DFT results

formula & symmetry & case & method & remark & result & experimental value \\
\hline
the gas-phase reaction HfCpCl3 + Si(NH2)(OSiH3)3 → Hf(NH2)CpCl2 + SiCl(OSiH3)3 & - & second reactant: a molecular model of an amino group on oxide; surface modeled: silicon oxynitride & CCSD(T)//ωB97X-D3(BJ) & not checked against measurements & reaction enthalpy at 298 K 52.9 kJ/mol & - \\
the aqueous cleavage of the Si-Cl bond of SiCl3-Cl by OH⁻ & - & 3 further explicit waters, etchant at 1 mol/L, associative path & ωB97M-V/SMD//B3LYP-D4 & this method missed its lab check & Gibbs energy barrier at 25 °C (largest rise from the reactants or any minimum reached first) 51.1 kJ/mol; log10 of the Eyring rate per bond in s⁻¹ (25 °C, 1 mol/L of etchant) 3.8; log10 of the second-order Eyring rate constant per bond in L mol⁻¹ s⁻¹ (25 °C, dilute limit) 3.8 & - \\
cubic BN & - & substitutional As impurity at the B site, 1 × 10²⁰ cm⁻³ defects in the +1 charge state, 1 unpaired electron each, excluding scattering by free carriers & HSE06 (partly with r2SCAN force constants) + T-matrix and Boltzmann transport & the same calculation in r2SCAN missed its lab check on dopants that give free carriers; the defect's scattering is probably a little low; leaves out scattering by the defect's spin or reorientation; from a small supercell, whose images affect the defect strongly & reduction of the lattice thermal conductivity at 300 K 64 %; added thermal resistivity at 300 K 1.9 m K/kW & - \\
aqueous [In(C$_{6}$H$_{5}$O$_{2}$)(H$_{2}$O)$_{5}$]²⁺ ion & - & octahedral, singlet, ligand bound by 1 phenolic O, protonated at phenolic O; ligand, in any protonation state: catecholate & ωB97M-V/SMD//B3LYP-D4 with no outer waters & - & intrinsic atomic orbital charge on In 1.69 e; intrinsic atomic orbital charge on the catecholate ligand -0.56 e; mean intrinsic atomic orbital charge per water ligand 0.18 e; intrinsic atomic orbital charge on the most positive H 0.447 e & - \\
the reaction Ta(NH)F2* → TaNF2* + H* on N-terminated ε-TaN(10-11) & - & - & RPBE//rev-vdW-DF2 & - & activation barrier from the adsorbed reactant 1.03 eV & - \\
Al$_{2}$O$_{3}$(0001) (α phase, clean surface) & - & Si atom (bonded to 4 O) of intact adsorbed Si(OEt)4, 0.73 nm⁻² coverage & r2SCAN ΔSCF on r2SCAN+rVV10 geometries & not checked against measurements & core-level Si 2p3/2 binding-energy shift (relative to Si bonded to 4 O in gaseous Si(OEt)4) 0.86 eV; initial-state part of the Si 2p3/2 shift (relative to Si bonded to 4 O in gaseous Si(OEt)4) 1.60 eV; final-state (screening) part of the Si 2p3/2 shift (relative to Si bonded to 4 O in gaseous Si(OEt)4) -0.74 eV & - \\
alpha-Si$_{3}$N$_{4}$ & - & Pt interstitial & r2SCAN & - & Bader charge of the Pt atom (defect charge +2) 0.53 e; Bader charge of the Pt atom (defect charge +1) 0.26 e; Bader charge of the Pt atom (defect charge 0) -0.16 e; Bader charge of the Pt atom (defect charge -1) -0.68 e; Bader charge of the Pt atom (defect charge -2) -1.32 e; Bader charge of the Pt atom (defect charge -4) -1.58 e & - \\
Mo(CO)$_{2}$* dissociation to Mo(CO)* + CO* on Mo$_{3}$Si(110)-Si & - & - & harmonic transition-state theory on optB88-vdW//rev-vdW-DF2 & the same calculation in rev-vdW-DF2 missed its lab check on barriers; no saddle, as the path falls straight to the products & log10 of the forward rate constant in s⁻¹ (200 °C) 7.8; log10 of the forward rate constant in s⁻¹ (300 °C) 8.6; log10 of the forward rate constant in s⁻¹ (400 °C) 9.1; log10 of the backward rate constant in s⁻¹ (300 °C, per site at unit coverages) 9.3 & - \\
gas-phase dissociative electron attachment e⁻ + PH2Ph → PHPh + H⁻ & - & - & PBE0-D3(BJ)//ωB97X-D3(BJ) & not checked against measurements & thermochemical threshold energy at 0 K 2.51 eV & - \\
InGaZnO$_{4}$ (amorphous, low density, 4.75 g/cm³) & - & O atom (bonded to 3 In and 1 Ga; 2.70 Å from the defect) at an O vacancy (charge +2; the missing O was bonded to 3 In; nearest metals In at 2.2 Å, In at 2.3 Å, In at 2.6 Å, Ga at 3.3 Å and Zn at 3.7 Å) & r2SCAN & such values missed their lab check; a learned potential made the glass; includes a lasting rearrangement of the glass & quadrupole coupling C_Q of ¹⁷O -1.88 MHz; field-gradient asymmetry η 0.49 & - \\
third transition state in the aqueous cleavage of the Si-N bond of Si(NH2)2(OH)-NHSiH3 (a cluster model of silicon nitride) by water (helped by acetic acid) & - & 3 further explicit waters, etchant at 1 mol/L, associative path; at this point: 2 H transfers & B3LYP-D4/C-PCM & - & Si-N distance (bond to the leaving group) 1.738 Å; magnitude of the imaginary frequency 541 cm-1 & - \\
Nb substitution at Mo paired with a neighbouring H adatom, free-standing 2D 2H-MoS$_{2}$ & - & - & r2SCAN+rVV10 & the same atoms are lower as another defect; a lower bound, as the guest's own compounds aren't counted; not checked against measurements & formation energy when neutral (Mo-rich, with Nb from bcc Nb and H from H2 gas) -0.30 eV; formation energy when neutral (S-rich, with Nb from bcc Nb and H from H2 gas) -3.08 eV & - \\
the aqueous conversion of [MoO2(C3H4O3)(OH)(H2O)]⁻ (distorted octahedral, singlet, ligand bound by 1 alcohol O and 1 carboxyl O) to [MoO2(C3H4O3)(OH)]⁻ (trigonal bipyramidal, singlet, ligand bound by 1 alcohol O and 1 carboxyl O) & - & balanced by liquid water; ligand, in any protonation state: L-lactate & LC-ωPBE-D3(BJ)/SMD//B3LYP-D4 with no outer waters & not checked against measurements & standard Gibbs energy change at 25 °C -6.9 kJ/mol & - \\
thermal ALD of IrSi on Si-terminated IrSi(011) (axes b < a < c) from Ir(Me-amd)(CO)2, then SiH2Cl2 & - & doses: 10 Pa for 2 s then 100 Pa for 10 s, with 5 s purges, Me-amd: N,N'-dimethylacetamidinate & a mean-field microkinetic model on r2SCAN+rVV10//rev-vdW-DF2 (worse than guessing on published processes) & this model missed its lab check; growth from the precursor alone may be false; the precursor already loosens a ligand as it lands; the model has no sink for the precursor's carbon, so any that stays limits growth; no growth of IrSi, with solid C favoured; that may be false, as this functional puts deposition too far uphill; not yet steady & net Ir growth per cycle (200 °C) 0.00 atoms/nm²; net Si growth per cycle (200 °C) 0.00 atoms/nm² & - \\
gadolinium–scandium co-doped tetragonal HfO$_{2}$ (P42/nmc), on 6.25% and 6.25% of cation sites respectively, with 3.12% of O sites vacant as compensation & - & zero external stress, random alloy modelled by one Hf$_{28}$Gd$_{2}$Sc$_{2}$O$_{62}$ SQS & r2SCAN+rVV10 & not checked against measurements; the tetragonal cell is distorted, and is tetragonal only on average & shortest edge of the pseudocubic cell 5.095 Å; middle edge of the pseudocubic cell 5.098 Å; longest edge of the pseudocubic cell 5.128 Å & - \\
rhombohedral Al4C3 & R-3m & - & optB88-vdW//rev-vdW-DF2 & not checked against measurements & formation energy -0.25 eV/atom & formation enthalpy -209 kJ/mol, or -0.309 eV/atom (298 K) \\
amorphous In-Ga-Zn-O (In:Ga:Zn = 2:1:1) & - & O atom (neighbours Ga at 1.82 Å (which has 4 O), In at 2.08 Å (5 O), In at 2.23 Å (6 O); 3.39 Å from the defect) at an O vacancy (charge 0; the missing O was bonded to 3 In and 1 Zn; nearest metals Zn at 1.7 Å, In at 1.8 Å, In at 2.2 Å, In at 2.6 Å and Zn at 3.5 Å), broadened by 1 eV, energy scale aligned to the experimental peak of ZnO & r2SCAN with a full core hole & not checked against measurements; a learned potential made the glass & peak cross-section of the O K-edge absorption (1st of 2 peaks) 1.01 Mb; peak cross-section of the O K-edge absorption (2nd of 2 peaks) 0.88 Mb & - \\
gas-phase dissociation SiH2(OMe)⁻ → SiH(OMe)⁻ + H & - & - & ωB97M-V//ωB97X-D3(BJ) & not checked against measurements & dissociation energy at 0 K 3.28 eV & - \\
Mg(NH$_{2}$) + H channel of gas-phase MgH(NH$_{2}$) dissociation & - & - & CCSD(T)//ωB97X-D3(BJ) & not checked against measurements & bond dissociation energy at 0 K 2.99 eV & - \\
bare NiSi(010), in the setting Pnma, whose b is the shortest axis & - & intact adsorbed N2O, coverage 0.89 per nm² & r2SCAN on r2SCAN+rVV10 geometries & the thin slab distorts; the surface is metastable, as it has a lower form; at best metastable, as a reacted form is lower; a bond of the surface opens & work function with the adsorbate 5.04 eV & - \\
the reaction Al(CH3CH(CH3)O)* → Al* + CH3CH(CH3)O* on Al-terminated Al3Ti(110) & - & - & rev-vdW-DF2 & this method missed its lab check & activation barrier from the adsorbed reactant 0.50 eV & - \\
O/TiN(111) (1 ML in bulk-continuation N sites, 1/3 of the O present as OH) & - & C atom (in C6H16N, which has no bond to the surface; bonded to 2 H, N and C; one of 3 alike) of reacted NEt3 (turned into C6H16N (with H from the slab, with no bond to the surface)), 1.08 nm⁻² coverage & r2SCAN ΔSCF on r2SCAN+rVV10 geometries & its lab check passed, but had no case like this; an idealized termination; other products may be lower; the hole is probably overscreened in this small cell; a charge-transfer final state, so the main line may lie higher & core-level C 1s binding energy (from the Fermi level, calibrated to one measured line) 287.89 eV & - \\
ordered Hf$_{0.5}$Zr$_{0.5}$O$_{2}$ & #65 & substitutional Bi impurity at the Zr site & HSE06 & spin-orbit coupling matters here, and is left out; the host's gap may be too narrow; this method missed its lab check & transition level above valence band (+1/-1) 2.08 eV; transition level below conduction band (+1/-1) 3.23 eV & - \\
alpha-quartz SiO$_{2}$ & - & O vacancy, spin magnetic moments of 0 and 1 μB in charge states 0 and -1, respectively & DD-r2SCAN & the same atoms are lower as another defect; such values missed their lab check & relaxation energy (charge 0, from the geometry of charge -1) 2.03 eV; Huang Rhys factor (charge 0, from the geometry of charge -1) 66; effective phonon energy (charge 0, along the 0/-1 configuration coordinate) 27 meV; effective phonon energy (charge -1, along the 0/-1 configuration coordinate) 29 meV; emission width at 0 K (hole capture at charge -1) 0.67 eV & - \\
SiI2 adsorbed on Si-terminated MnP-type RhSi(011) (axes b < a < c) & - & - & RPBE//rev-vdW-DF2 & the same calculation in rev-vdW-DF2 missed its lab check on binding energies; some starts fell apart, so it may be short-lived & harmonic free energy of adsorption at 10 Pa (200 °C) -0.58 eV; harmonic free energy of adsorption at 10 Pa (300 °C) -0.31 eV; harmonic free energy of adsorption at 10 Pa (400 °C) -0.04 eV & - \\
breakdown of Ir(CH$_{2}$CHCH$_{2}$)$_{2}$ already adsorbed on iridium (211) into Ir(CH$_{2}$CHCH$_{2}$)* and CH$_{2}$CHCH$_{2}$* & - & - & RPBE//rev-vdW-DF2 & this method puts whole depositions too far uphill & reaction energy (each species adsorbed separately) -0.97 eV & - \\
reactant complex of the gas-phase abstraction CuI + SiH3 → Cu + SiH3I & - & spin doublet & ωB97M-V//ωB97X-D3(BJ) & not checked against measurements & enthalpy at 298 K relative to the separated reactants -109.3 kJ/mol & - \\
clean (001)-oriented C54 TiSi$_{2}$ surface & - & C atom (bonded to H and 2 C, and to Si of the surface) of intact adsorbed pyrrole, 0.64 nm⁻² coverage & r2SCAN on r2SCAN+rVV10 geometries & the thin slab distorts; the surface is metastable, as it has a lower form & Bader charge of C (ground state) -0.55 e; Bader charge of C (with the core hole, counting its charge) -1.27 e; adsorbate's gain of Bader electrons with the core hole (which overstates the charge transfer) 0.53 & - \\
(In, Ta) co-doped monoclinic HfO$_{2}$ (P21/c) with 6.25% In and 6.25% Ta on the cation sites & - & zero external stress, random alloy modelled by one Hf$_{28}$In$_{2}$Ta$_{2}$O$_{64}$ SQS & PBEsol & not checked against measurements & mean optical permittivity 5.01 & - \\
dissociative electron ionisation of an isolated TaO(OH)$_{2}$ molecule into Ta(OH)$_{2}$⁺, atomic oxygen and 2 outgoing electrons & - & - & ωB97M-V//ωB97X-D3(BJ) & not checked against measurements; a ground state's spin is unsure & thermochemical threshold energy at 0 K 14.73 eV & - \\
P-doped Σ5 (001) twist grain boundary in fcc Cu & - & area per solute atom of 0.64 nm² & RPBE & the same calculation in r2SCAN missed its lab check & segregation energy from a substitutional site in bulk Cu (negative if bound) (most stable site) -0.44 eV & - \\
gas-phase dissociation Hacac → acac + H & - & parent molecule: acetylacetone (enol), acac: the neutral radical of the acetylacetonato ligand & PBE0-D3(BJ)//ωB97X-D3(BJ) & not checked against measurements & bond dissociation energy at 0 K 4.00 eV & - \\